1. Cu(110) slab, initially bare, with Cl surface coverage of 16.7 atoms per square nanometre, reaction 1/2 Cl2(g) → Cl(surface), 0.72 nm² cell: rev-vdW-DF2//r²SCAN+rVV10 (remark: r2SCAN+rVV10 missed its lab check; a rebuilt layer, which a real surface needn't reach) cumulative average reaction energy up to this coverage, starting from zero -1.49 eV, average ΔE of reaction over the coverage range from 11.2 per nm² to the present coverage -1.10 eV
2. Mo(100) slab, initially bare, with N surface coverage of 10.1 atoms per square nanometre, reaction 1/2 N2(g) → N(surface), 0.79 nm² cell: r²SCAN+rVV10 (remark: this method missed its lab check; a rebuilt layer, which a real surface needn't reach; r2SCAN+rVV10's magnetism here may be an artefact) cumulative average reaction energy up to this coverage, starting from zero -2.14 eV, average ΔE of reaction over the coverage range from 7.6 per nm² to the present coverage -1.89 eV
3. Cl-capped Si(100)-(2×1) dimer surface, one Cl per dimer atom, after F substitution of 0.8 Cl per square nanometre, reaction Cl(surface) + 1/2 F2(g) → F(surface) + 1/2 Cl2(g), 1.18 nm² cell: RPBE//r²SCAN+rVV10 (remark: r2SCAN+rVV10 missed its lab check on metals) cumulative average reaction energy up to this coverage, starting from zero -2.07 eV
4. aminated m-HfO2(001) surface with 3.8 bridging NH2 and 3.8 bridging OH groups per nm², following uptake of 3.8 HCl molecules per nm², reaction HCl(g) → HCl(surface, split or whole), 1.05 nm² cell: HSE06//r²SCAN+rVV10 (remark: not checked against measurements; a rebuilt layer, which a real surface needn't reach; the starting surface has a lower form) cumulative average reaction energy up to this coverage, starting from zero -1.52 eV, average ΔE of reaction over the coverage range from 1.9 per nm² to the present coverage -1.38 eV
5. initially bare Si0.5Ge0.5(100), with buckled dimers (p(2×2)), after adsorbing 13.1 F per nm², reaction 1/2 F2(g) → F(surface), 1.23 nm² cell: (RPA+rSE)@PBEsol//r²SCAN+rVV10 (remark: r2SCAN+rVV10 missed its lab check on metals; a rebuilt layer, which a real surface needn't reach; one random arrangement of the alloy) cumulative average reaction energy up to this coverage, starting from zero -4.33 eV
6. HF-covered hydroxylated α-Al2O3(0001) (bridging OH 15.3 nm⁻², HF 1.5 nm⁻²), reaction HF(g) → HF(surface, split or whole), 1.37 nm² cell: rev-vdW-DF2//r²SCAN+rVV10 (remark: not checked against measurements; a rebuilt layer, which a real surface needn't reach) cumulative average reaction energy up to this coverage, starting from zero -1.29 eV, average ΔE of reaction over the coverage range from 0.7 per nm² to the present coverage -1.29 eV
7. Al(110) slab, initially bare, with O surface coverage of 6.7 atoms per square nanometre, reaction H2O(g) → O(surface) + H2(g), 0.90 nm² cell: rev-vdW-DF2//r²SCAN+rVV10 (remark: r2SCAN+rVV10 missed its lab check; a rebuilt layer, which a real surface needn't reach) cumulative average reaction energy up to this coverage, starting from zero -2.18 eV
8. rearranged form of amorphous Si3N4 with NH2 and NH, after adsorbing 5.2 HCl per nm², reaction HCl(g) → HCl(surface, split or whole), 1.16 nm² cell: rev-vdW-DF2//r²SCAN+rVV10 (remark: not checked against measurements; a rebuilt layer, which a real surface needn't reach; its edge-sharing tetrahedra may be unusually reactive; one patch of a glass that a learned potential made) cumulative average reaction energy up to this coverage, starting from zero -1.43 eV, average ΔE of reaction over the coverage range from 3.4 per nm² to the present coverage -1.06 eV
9. monolayer MoS2 with 5.7 × 10¹⁴ cm⁻² of adsorbed hydrogen, reaction H(g) → H(surface), 1.40 nm² cell: HSE06//r²SCAN+rVV10 (remark: not checked against measurements; this coverage is unstable against its neighbours, or a lower structure was missed) cumulative average reaction energy up to this coverage, starting from zero -0.89 eV
10. Ir(111) slab, initially bare, with F surface coverage of 11.8 atoms per square nanometre, reaction F(g) → F(surface), 0.76 nm² cell: RPBE//r²SCAN+rVV10 (remark: r2SCAN+rVV10 missed its lab check) cumulative average reaction energy up to this coverage, starting from zero -3.03 eV
11. hydroxylated anatase TiO2(001), with 4.7 terminal OH per nm², after replacing 3.1 OH per nm² by F, reaction OH(surface) + 1/2 F2(g) → F(surface) + 1/2 O2(g) + 1/2 H2(g), 1.28 nm² cell: r²SCAN+rVV10 (remark: not checked against measurements; a rebuilt layer, which a real surface needn't reach) cumulative average reaction energy up to this coverage, starting from zero -0.72 eV
12. initially bare Ni(111), after adsorbing 19.2 S per nm², reaction 1/2 S2(g) → S(surface), 0.62 nm² cell: rev-vdW-DF2//r²SCAN+rVV10 (remark: r2SCAN+rVV10 missed its lab check; a rebuilt layer, which a real surface needn't reach; its electronic state is in doubt) cumulative average reaction energy up to this coverage, starting from zero -1.88 eV, average ΔE of reaction over the coverage range from 14.4 per nm² to the present coverage -1.50 eV